{"compound": "rhombohedral NaScSe2", "space_group": "R-3m", "method": "r²SCAN", "ρ [g/cm^3]": 4.10, "energy relative to the most stable decomposition products [meV atom⁻¹]": -138}
{"compound": "hexagonal CsYSe2", "space_group": "P6_3/mmc", "method": "r²SCAN", "ρ [g/cm^3]": 4.84, "energy relative to the most stable decomposition products [meV atom⁻¹]": -80, "cohesive energy [eV per atom]": 4.49}